First-principles data

MACE-MPA-0 (machine-learned potential) predicts that NiCuAl [Imma] (at 6 GPa) has a V/N of 12.2 Å³ per atom. MACE-MPA-0 (machine-learned potential) predicts that LiAgSc2Se4 [I-4] has an incompressibility of 33 GPa. PBEsol+DMFT predicts that Al2HfVN4 [R3m] (on the lattice of Cr2HfVN4) has a computed VBM–CBM gap of 0.00 eV. DFT-HSE06 gives ordered Cd0.25Hg0.75Te [I-42m] a computed VBM–CBM gap of 0.30 eV.